Calculated properties

Crystal; Symmetry; Case; Theory; Cell volume per atom [Å^3/atom]
WTa2Mo6; P-31m; -; DFT-LDA; 15.5
BaCaBeSb2; Cmc2_1; -1.6% biaxial strain in the (100) plane; GGA-PBEsol; 28.3
GaAlPSb; Pmm2; -; r2SCAN+SOC; 24.5
Al6P2AsSb3; P3m1; -1.5% biaxial strain in the (11-20) plane; HISS; 24.4
ordered In0.75Ga0.25As; Pmm2; -; rev-vdW-DF2; 28.0
monoclinic Cu2GeS3; Cc; +0.5% biaxial strain in the (010) plane; r2SCAN meta-GGA; 18.4
Rb2NaRhBr6; P-3m1; -; GGA-PBEsol; 32.5
InGa3Al4N8; R3m; -; HISS; 11.2
stannite Cu2ZnSiTe4; I-42m; at 6 GPa; MS1; 24.1
AgPN2; I-42d; at 12 GPa; PET-OMAD-S (machine-learned potential); 10.3
HfPS; P4/nmm; -; SG4; 15.9
Ba3SiSeS3O; R3m; -; r2SCAN meta-GGA; 28.9
ordered Sn0.125Si0.875; P3m1; -1.6% uniaxial strain along [1-100]; GFN1-xTB (tight binding); 22.9
Zr3NiO; Cmcm; -; PET-OMAD-S (machine-learned potential); 15.6
CaScTiPt2; I-4m2; -; HSE06 hybrid DFT; 21.2
CdZn3S3Te; Cm; -1.5% uniaxial strain along [100]; GGA-PBEsol; 22.4
CsCoS2; Immm; -; HSE06 hybrid DFT; 30.6
Ti5TaN6; P-3m1; -; vdW-DF3-opt1; 9.6
NaLi3Sr2S4; Cm; -; r2SCAN meta-GGA; 21.6
TiSi5C6; R3; -; MS1; 10.9
BaCaSbBr; R-3m; -; GGA-PBEsol; 37.1
Y2CdCu; P4/mmm; -; N12; 23.2
Ca4SSe3; Pmmm; -; r2SCAN+SOC; 25.4
Rb2AgRhH6; P-3m1; -4.5% biaxial strain in the (0001) plane; mBEEF; 15.4
Ti2TaGe3; Pmmm; -; GGA-PBEsol; 15.6
Mg2PtAg; Pmmm; -; optB88-vdW; 17.0
SrAg2GeS2Se2; C2; -; r2SCAN meta-GGA; 24.2
TaCu2Al; P4/mmm; -; PET-OMat-S (machine-learned potential); 14.0
Cd2SnPbBi4; I-4; -; HSE06 hybrid DFT; 38.9
ordered Nb0.75Ta0.25; Fm-3m; -; r2SCAN+SOC; 18.0
Hg3ZnSe2STe; Cm; -; PET-OMAD-S (machine-learned potential); 27.5
Ti5TaSb2; P-4m2; -; mBEEF; 17.4